Calculated properties

Cl-terminated Si(100)-(2×1) (one Cl per dimer atom), etch step (*Si)2(*SiCl)SiCl + H2O(g) → (*Si)2SiCl(OH) + *SiHCl (H2O breaking the Si-Si dimer bond), A_cell = 1.18 nm²; HSE06-D3(BJ)//r2SCAN+rVV10 with a ωB97M-V cluster correction (remark: r2SCAN+rVV10 missed its lab check on barriers); intrinsic activation barrier (referenced to the adsorbed reactants): 1.60 eV; overall forward barrier (maximum energy rise between any two states in reaction order): 1.60 eV
reaction Mo(C6H6)2(g) + 13 NH3(g) → MoN(s) + 12 HCN(g) + 39/2 H2(g); r2SCAN+rVV10//rev-vdW-DF2 (remark: this method missed its lab check, putting depositions too far uphill); ΔE_elec of reaction: 26.85 eV; free energy of reaction, ΔG_r, at 200 °C and a partial pressure of 1 bar for each gas: 11.10 eV; free energy of reaction, ΔG_r, at 300 °C and a partial pressure of 1 bar for each gas: 8.74 eV; free energy of reaction, ΔG_r, at 400 °C and a partial pressure of 1 bar for each gas: 6.34 eV
amorphous In-Ga-Zn-O (In:Ga:Zn = 3:1:2), O atom (bonded to 3 In and 1 Zn; 3.53 Å from the defect) at an O vacancy holding one H (charge +1; as H on metal; the missing O was bonded to 3 In and 1 Ga; nearest metals Ga at 1.9 Å, In at 2.2 Å, In at 2.3 Å, In at 2.7 Å and Zn at 3.0 Å); r2SCAN (remark: such values missed their lab check; a learned potential made the glass); ¹⁷O C_Q: -3.28 MHz; quadrupole asymmetry parameter η: 0.15
reaction Ti(N(CH3)2)2Cl2* → Ti(CH3NCH2)(N(CH3)2)Cl2* + H* on Al-terminated Al3Ti(110) precovered with 7.1 CH3 per nm², slab cell with a surface area of 1.4 nm²; rev-vdW-DF2 (remark: this method missed its lab check on clean surfaces' barriers; the layer has a lower arrangement that the search missed; the program warned about an electronic state; the search may have missed a lower arrangement of the layer; the layer is metastable; it binds differently on the clean surface); coverage-induced shift of the transition-state energy from its clean-surface value, both relative to the gas phase: 1.98 eV
thermal ALD of Rh on Rh(100) from [RhCl(CO)2]2, then O3, then H2, doses: 10 Pa for 2 s then 100 Pa for 10 s then 100 Pa for 10 s, with 5 s purges; a mean-field microkinetic model on r2SCAN+rVV10//rev-vdW-DF2 (worse than guessing on published processes) (remark: this model missed its lab check; the model has no sink for the precursor's carbon, so any that stays limits growth; saturation is unsure, as dense layers rebuild the surface; unlimited, CVD-like growth from an endless supply of gas); net growth per cycle (GPC) of Rh at 400 °C: 130 atoms/nm²
•N≡Ga3 dangling bond with an added F, near the interface of SiO2 on polar-face GaN, 1.1 Å deep in GaN, interface 2, N-face (000-1) GaN/SiO2; HSE06 (remark: one site in one model; the passivant doesn't stay bonded at the defect; the defect moves or rebonds away from this site); net spin magnetic moment in charge state -1: 1 μB; shortest bond distance from the F atom, to a neighbouring Ga, charge state -1: 1.897 Å; IAO-based partial atomic charge on F at total charge -1: -0.51 e; largest Hirshfeld atomic magnetic moment, on N, in charge state -1: 0.73 μB
entrance-channel complex of the gas-phase TiH3I + SiH4 → TiH4 + SiH3I exchange reaction, spin singlet; ωB97X-D3(BJ); relative entropy at 298 K and 1 bar (vs. separated reactants): -132.4 J/(mol K); length of the additional Ti-Si bond between the two reactants: 2.50 Å; Ti–Si Mayer BO (additional inter-reactant bond): 0.57; length of the additional Ti-H bond between the two reactants: 1.98 Å; Ti–H Mayer BO (additional inter-reactant bond): 0.25; length of the additional H-Si bond between the two reactants: 1.92 Å
Al(C2H5)3(a) → Al(C2H5)2(a) + C2H5(a) on Al-terminated RuAl(100) with 1.9 adsorbed PF3 per nm², slab cell with a surface area of 1.07 nm²; harmonic transition-state theory on RPBE//rev-vdW-DF2 (remark: an adsorbed state may be short-lived; no saddle, and the path may rise further; may be too fast, as any rise to the separated fragments isn't counted); log10 of the rate constant of the forward reaction in s⁻¹ at 200 °C: 7.1; log10 of the rate constant of the forward reaction in s⁻¹ at 300 °C: 8.0; log10 of the rate constant of the forward reaction in s⁻¹ at 400 °C: 8.6
the gas-phase protolysis NbF5 + HBr → NbBrF4 + HF; r2SCAN-D4//ωB97X-D3(BJ) (remark: the same calculation in ωB97M-V missed its lab check on activation energies; the saddle lies below the separated products); enthalpy barrier at 298 K with respect to the free reactants on the singlet potential energy surface: 16.8 kJ mol⁻¹
a free-standing (101) film of 6 cation layers cut from tetragonal (P42/nmc) HfO2, indexed on a 3.6 × 3.6 × 5.2 Å cell, bare, doped with 1 Ba for Hf and 1 O vacancy per 45 Å² cell, dopants in the middle layers; r2SCAN+rVV10 (remark: not checked against measurements; includes the doped film's leaving its phase; the k-mesh can miss a band edge); electron affinity (E_vac − E_C), higher-E_vac face: 2.66 eV
wurtzite GaN in P63mc, B on Ga's site next to B on Ga's site, charge +1, C1 symmetry, local vibrational mode: the highest of 13 found about its light atoms; PBEsol at r2SCAN's lattice (remark: further local modes may be missing); harmonic vibrational wavenumber: 942 cm⁻¹
surface reaction Hf(CH3)2(ads) + H(ads) → Hf(CH3)(ads) + CH4(ads) on Si-terminated HfSi(210) (lattice parameters b < c < a); rev-vdW-DF2 (remark: the saddle is only one stage's, and another may be higher; DFT didn't follow the whole path); hafnium-carbon distance in the activated complex (bond being broken): 2.41 Å; C-H separation at the saddle point for the nascent bond: 1.43 Å; TS imaginary mode frequency with a frozen slab (absolute value): 1053 cm⁻¹; q_ads(TS), net Bader charge: 0.12 e; ZPE(TS) − ZPE(reactant state): 0.01 eV
zinc-blende indium phosphide in F-43m, interstitial nickel, 1 × 10²⁰ cm⁻³ defects in the +1 charge state, 1 unpaired electron each, excluding scattering by free carriers; HSE06 (partly with r2SCAN force constants) + T-matrix and Boltzmann transport (remark: the same calculation in r2SCAN missed its lab check on dopants that give free carriers; the defect's scattering is probably a little low; leaves out scattering by the defect's spin or reorientation; from a small supercell, whose images affect the defect strongly); κ_L (300 K, massless defect, IFC perturbation only): 32.6 W m-1 K-1
reaction of the F⁻ anion with SiF3–Ge(GeH3)3 (model compound for SiGe) that cleaves the Si–Ge linkage in water, 3 additional explicit H₂O, etchant at 1 mol L⁻¹, associative reaction path; r2SCAN-D4/SMD//B3LYP-D4 (remark: this method missed its lab check; the change with temperature is unreliable; rough, as its top isn't a saddle; ωB97M-V's barriers for Ge and SiGe are far above those from measured etch rates); log10 of the per-bond transition state theory rate in s⁻¹ at 80 °C in 1 M etchant: 6.8
aluminum arsenide in F-43m, [210] tensile deformation with full transverse and shear relaxation; r2SCAN; interatomic distance of the most elongated Al-As neighbor pair at 27.5% strain in tension: 2.744 Å; interatomic distance of the most elongated Al-As neighbor pair at 30% strain in tension: 2.772 Å
o-Hf0.5Zr0.5O2(100)/a-SiO2 heterostructure, O atom (bonded to 2 Zr at 2.01 to 2.25 Å and 1 Hf at 2.08 Å; 2.4 Å from the defect's centre; 3.1 Å into the orthorhombic Hf0.5Zr0.5O2 from the interface) at an O vacancy (charge +2; 4.5 Å into the orthorhombic Hf0.5Zr0.5O2 from the interface) in a stack; HSE06 ΔSCF (remark: atoms' shifts narrowly missed their lab check; one small model of the interface; the alloy is an ordered stand-in; includes a wider rearrangement of the stack); oxygen 1s binding-energy shift relative to the mean line inside defect-free orthorhombic Hf0.5Zr0.5O2: 0.14 eV